DFT results

Compound	Space group	System	Functional	Surface formation energy [J/m^2]
CdHf4N3	P63/mmc	(0001) surface	DFT (r2SCAN)	1.51